First-principles data

DFT (r2SCAN) predicts that a magnesium atom occupying a zinc lattice site (9-fold site) in Al<sub>7</sub>Zn<sub>4</sub>Y<sub>3</sub> in C2/m (1 out of 12) has a lattice parameter a of 15.88 angstrom, a cell length b of 4.207 angstrom, a cell parameter along the c axis of 9.872 angstrom, an average distance from the dopant site to its 9 nearest neighbors of 2.892 angstrom and a ΔV<sub>atom</sub>/V<sub>atom</sub> of 1.288 %.
DFT (PBEsol) gives a neutral strontium vacancy defect (site 1 of 2) in GaRuSr<sub>4</sub>O<sub>8</sub> in Cmmm (vs. pure elements, 28 atoms/cell) (remark: not the ground state) a formation energy of 7.10 eV.
DFT (PBEsol) predicts that V substituting for Mn (next to 8 Al and 4 Mn) in Mn5Al8 in R3m (1 in 10) has a lattice parameter a of 12.54 angstrom, a cell parameter along the c axis of 7.664 angstrom, an average distance from the dopant site to its 12 nearest neighbors of 2.658 angstrom and a ΔV<sub>atom</sub>/V<sub>atom</sub> of 1.489 %.
hybrid DFT (HSE06) gives a (010)-oriented surface of Sn<sub>3</sub>AgNi<sub>3</sub> in Cm (slab thickness = 4.1 Å) a WF of 4.49 eV.
DFT (PBEsol) gives the (001) surface of Ba2Se3 in P-1 (19.5 Å film) an electron affinity χ of 2.53 eV.
PET-OMat-S (machine-learned potential) gives a neutral sulfur-on-gallium antisite defect in GaHfS in P4/nmm (vs. pure elements, 48 atoms/cell) a formation energy of -0.80 eV.
DFT (PBEsol) predicts that a neutral Pd vacancy in Y5Rh2Pd in Fmmm (32-atom cell, from the pure elements) (remark: doubtful: it relaxed to a cell whose proportions differ from the given one's by over 8%) has a formation energy of 2.54 eV.
DFT (r2SCAN) gives a (100)-oriented surface of Al<sub>5</sub>P<sub>2</sub>Sb<sub>3</sub> in I-4m2 (slab thickness = 6.2 Å) an IP of 5.03 eV.
DFT (r2SCAN) gives Te substituting for Se in Bi4SeS in P-3m1 (1 in 6) a lattice parameter a of 4.216 angstrom, a cell parameter along the c axis of 24.29 angstrom, an average distance from the dopant site to its 3 nearest neighbors of 3.173 angstrom and a ΔV<sub>atom</sub>/V<sub>atom</sub> of 1.269 %.
DFT (r2SCAN) predicts that a (001)-oriented surface of Ni<sub>8</sub>Sb in I4/mmm (slab thickness = 7.2 Å) has a mean density of states in a window of roughly ±0.2 eV centred on E<sub>F</sub> of 1.098 states/eV per atom, a spin polarization near the Fermi level of -58.89 % and a largest single-site spin moment (m<sub>max</sub>) of 0.667 μB.
DFT (PBEsol) predicts that a tantalum atom occupying a zirconium lattice site (next to 4 S and 2 Se) in ZrSSe in Pm (1 out of 8) (remark: doubtful: it includes the strain energy of another functional's geometry) has an energy of substitution of 1.79 eV.
hybrid DFT (HSE06) gives Al<sub>8</sub>GaScN<sub>10</sub> in C2/m a V/N of 8.7 Å^3/atom.